Computed values

Q: What does DFT-r2SCAN give for the (103) surface of ThGeSe [I4/mmm] (ending in half a plane of Ge over Se)?
A: The outer atoms move out from slab middle (Ge) is -0.47 Å.